Simulation summary

Task: estimate the r²SCAN result for ScVGe in P4/nmm.
Answer: reflectance trough wavelength 490 nm and R at the reflectance dip 50 %

Task: estimate the r²SCAN result for rhombohedral Th4P3S in R-3m.
Answer: reflectance trough wavelength 500 nm and R at the reflectance dip 16 %

Q: What does r²SCAN give for monoclinic Sr2MgIn2 in C2/m?
A: The reflectance trough wavelength is 460 nm and the R at the reflectance dip is 47 %.

Task: estimate the r²SCAN result for Sr2BiZrO6 in P21/c.
Answer: reflectance trough wavelength 440 nm and R at the reflectance dip 8 %

Task: estimate the r²SCAN result for tetragonal ScNbFe2 in P4/mmm.
Answer: reflectance trough wavelength 510 nm and R at the reflectance dip 50 %

Q: What does r²SCAN give for orthorhombic LaSnGe in Cmcm?
A: The reflectance trough wavelength is 460 nm and the R at the reflectance dip is 46 %.

Task: estimate the r²SCAN result for SrZrPd2Sb2 in P-3m1.
Answer: reflectance trough wavelength 430 nm and R at the reflectance dip 40 %

Q: What does r²SCAN give for tetragonal Sc2Mg in I4/mmm?
A: The reflectance trough wavelength is 400 nm and the R at the reflectance dip is 42 %.